First-principles data

Crystal & Space group & Case & experiment & Theory & Result \\
\hline
ZrTi2 & P6/mmm & - & - & DFT (r2SCAN) & density 5.27 g/cm³; energy above competing phases 33 meV/atom; cohesive energy 4.99 eV/atom; states at Fermi level 0.80 per eV per atom \\
Cu₂CdSiSeS₃ & Cm, #8 & - & - & r2SCAN+rVV10 & density 4.69 g/cm³; energy above competing phases 12 meV/atom; cohesive energy 3.88 eV/atom \\
Mn₂RuSn₃ & Cmmm, #65 & - & - & DFT (r2SCAN) & density 7.89 g/cm³; energy above competing phases -31 meV/atom; cohesive energy 3.91 eV/atom; states at Fermi level 0.32 per eV per atom \\
InV₂O₆ & C2/m, #12 & - & - & r2SCAN+rVV10 & density 5.10 g/cm³; cohesive energy 5.70 eV/atom \\
B2 LaZn & - & - & - & r2SCAN+rVV10 & density 6.52 g/cm³; energy above competing phases -8 meV/atom; cohesive energy 3.27 eV/atom; states at Fermi level 0.96 per eV per atom \\
CsVWO6 & Imma & - & - & DFT (r2SCAN) & density 6.00 g/cm³; energy above competing phases 40 meV/atom; cohesive energy 5.79 eV/atom \\
titanium(III) sulfide (Ti₂S₃) & C2/m, #12 & - & Ti2S3 (hexagonal): density = 3.56 g/cm³ & DFT (r2SCAN) & density 3.65 g/cm³; energy above competing phases 22 meV/atom; cohesive energy 5.27 eV/atom; states at Fermi level 0.51 per eV per atom \\
Ca3Ga2S6 & R-3m & - & - & r2SCAN+rVV10 & density 3.02 g/cm³; energy above competing phases 83 meV/atom; cohesive energy 4.50 eV/atom \\
SrCa₂Al₂O₆ & R3̄m, #166 & - & - & r2SCAN+rVV10 & density 3.44 g/cm³; cohesive energy 6.10 eV/atom \\
Y₂Au & Pnma, #62 & - & - & DFT (r2SCAN) & density 7.85 g/cm³; energy above competing phases -47 meV/atom; cohesive energy 4.60 eV/atom; states at Fermi level 0.84 per eV per atom \\
Ba2TaNb4O9 & P4/mmm & - & - & DFT (r2SCAN) & density 7.54 g/cm³; energy above competing phases -8 meV/atom; cohesive energy 6.80 eV/atom; states at Fermi level 0.14 per eV per atom \\
LaB₅C & P4mm, #99 & - & - & DFT (r2SCAN) & density 4.98 g/cm³; energy above competing phases 202 meV/atom; cohesive energy 6.43 eV/atom; states at Fermi level 0.21 per eV per atom \\
CaCd₂Te₃ & Cc, #9 & - & - & r2SCAN+rVV10 & density 4.78 g/cm³; energy above competing phases 135 meV/atom; cohesive energy 2.92 eV/atom \\
VMoO₂ & R3̄m, #166 & - & - & DFT (r2SCAN) & density 7.47 g/cm³; energy above competing phases 544 meV/atom; cohesive energy 5.51 eV/atom; states at Fermi level 0.17 per eV per atom \\
La₅CuBi₃ & P6₃/mcm, #193 & - & - & r2SCAN+rVV10 & density 8.22 g/cm³; energy above competing phases 30 meV/atom; cohesive energy 4.56 eV/atom; states at Fermi level 0.79 per eV per atom \\
Hf4Co2Cd5 & P2/m & - & - & DFT (r2SCAN) & density 10.81 g/cm³; energy above competing phases 39 meV/atom; cohesive energy 3.80 eV/atom; states at Fermi level 0.56 per eV per atom \\
copper metaborate (CuB₂O₄) & I4̄2d, #122 & - & density = 3.859 g/cm³ (tetragonal) & r2SCAN+U & density 4.00 g/cm³; energy above competing phases -53 meV/atom \\
Ag3SeF2 & P21/c & - & - & r2SCAN+rVV10 & density 7.48 g/cm³; energy above competing phases 51 meV/atom; cohesive energy 3.13 eV/atom \\
ZrTa₉Si₆ & Amm2, #38 & non-spin-polarized & - & DFT (r2SCAN) & density 12.10 g/cm³; cohesive energy 7.18 eV/atom; states at Fermi level 0.463 per eV per atom \\
Tb₄Bi₃Te & I4/mmm, #139 & - & - & r2SCAN+rVV10 & density 9.44 g/cm³; energy above competing phases -1 meV/atom; states at Fermi level 0.25 per eV per atom \\
Li₃Pd₃Be₂ & P4mm, #99 & - & - & DFT (r2SCAN) & density 5.82 g/cm³; energy above competing phases 69 meV/atom; cohesive energy 3.46 eV/atom; states at Fermi level 0.29 per eV per atom \\
rock-salt tin telluride & - & - & density = 6.48 g/cm³, cohesive energy = 568 kJ/mol (heats of formation) & r2SCAN+rVV10 & density 6.46 g/cm³; energy above competing phases -39 meV/atom; cohesive energy 3.27 eV/atom; states at Fermi level 0.00 per eV per atom \\
rhombohedral bismuth telluride & R3̄m, #166 & - & density = 7.862 g/cm³ (tellurobismuthite, Bi2Te2S type, 298 K, X-ray diffraction) & vdW-DF-cx & density 7.84 g/cm³; energy above competing phases -54 meV/atom \\
La₂Rh₄SnSb₃ & P4̄m2, #115 & - & - & DFT (r2SCAN) & density 8.97 g/cm³; energy above competing phases -4 meV/atom; cohesive energy 4.98 eV/atom; states at Fermi level 0.52 per eV per atom \\
Hf₂Al₃ & Fdd2, #43 & - & density = 8.036 g/cm³ (X-ray) & DFT (r2SCAN) & density 8.10 g/cm³; energy above competing phases 20 meV/atom; cohesive energy 5.18 eV/atom; states at Fermi level 0.45 per eV per atom \\
BaRu₂Ge₂ & I4/mmm, #139 & - & - & DFT (r2SCAN) & density 7.54 g/cm³; energy above competing phases 25 meV/atom; cohesive energy 4.98 eV/atom; states at Fermi level 0.36 per eV per atom \\
NaNi3O4 & P-1 & - & - & DFT (r2SCAN) & density 5.90 g/cm³; energy above competing phases 30 meV/atom; cohesive energy 4.55 eV/atom; states at Fermi level 0.29 per eV per atom \\
V6GeAs & Pm-3 & - & - & DFT (r2SCAN) & density 7.15 g/cm³; energy above competing phases -4 meV/atom; cohesive energy 4.81 eV/atom; states at Fermi level 0.98 per eV per atom \\
SmCu₂Al & Pnma, #62 & - & - & DFT (r2SCAN) & density 7.07 g/cm³; energy above competing phases 67 meV/atom; states at Fermi level 0.62 per eV per atom \\
ThCu₃ & Pmmn, #59 & - & - & DFT (r2SCAN) & density 10.07 g/cm³; energy above competing phases 59 meV/atom; cohesive energy 4.51 eV/atom; states at Fermi level 0.79 per eV per atom \\
Ag₅InSn & P2₁/m, #11 & - & - & DFT (r2SCAN) & density 9.71 g/cm³; energy above competing phases 22 meV/atom; cohesive energy 2.86 eV/atom; states at Fermi level 0.27 per eV per atom \\
V4Pt2CN & P-3m1 & - & - & DFT (r2SCAN) & density 11.05 g/cm³; energy above competing phases 46 meV/atom; cohesive energy 6.10 eV/atom; states at Fermi level 0.62 per eV per atom \\